DFT results

We ran r2SCAN on HSE06 geometries on the Sb_Si–Si_i center in Si (silicon) (charge 0, spin 1/2, about Cs symmetry, nucleus: Si with 4 Si at 2.33 to 2.40 Å, 3.21 Å from the atom with the most spin, mean of 2 alike) and found that its Voronoi atomic spin population ρ is 0.018 electrons. We ran rev-vdW-DF2 on Al(acac)(CH3)2 adsorbed on Rh(211) (acac: acetylacetonate) (remark: some starts fell apart, so it may be short-lived) and found that its ΔE_ZPE upon adsorption is -0.07 eV, its net charge of the adsorbed species by Bader analysis is 0.42 e, its adsorbate-induced work function change, one adsorbate per 1.78 nm² is -0.67 eV and its maximum harmonic vibrational wavenumber of the adsorbate is 3058 cm^-1.